Crystal; Method; Average segregation energy per defect [eV]; Grain-boundary free volume [Å]
a Σ5(310) grain boundary in W with P in hole 1 and Si for its roomy atom, in a 2-fold cell; PET-MAD (a learned potential); -1.86; 0.990